First-principles data

r²SCAN gives an In atom (neighbours O at 2.06, 2.08, 2.08, 2.13 and 2.26 Å; nearest metal In at 3.10 Å; 2.07 Å from the defect) at an O vacancy (charge +2; the missing O was bonded to 2 In and 2 Ga; nearest metals In at 2.1 Å, Ga at 2.2 Å, In at 2.2 Å, Ga at 2.5 Å and Ga at 3.7 Å) in amorphous InGaO_x (In/Ga = 2/1) (remark: such values missed their lab check, which had only other elements; a learned potential made the glass) a quadrupole coupling C_Q of ¹¹⁵In of -158 MHz and a field-gradient asymmetry η of 0.83.
LAK on r²SCAN geometries predicts that an In atom (bonded to 6 O; 3.48 Å from the defect) at an O vacancy with one H 3.6 Å away (charge -1; as H on metal; the missing O was bonded to 2 In and 1 Zn; the metals nearest to the vacant site are Zn at 1.4 Å, Ga at 1.5 Å, In at 2.4 Å, Zn at 2.9 Å and Zn at 3.5 Å) in amorphous phase of InGaZnO4 (3 K/ps quench) (remark: such values missed their lab check, which had only other elements; a learned potential made the glass; metals trap two of the electrons, and in HSE06 such forms are almost never as stable as charge +1) has a quadrupole coupling C_Q of ¹¹⁵In of -126 MHz.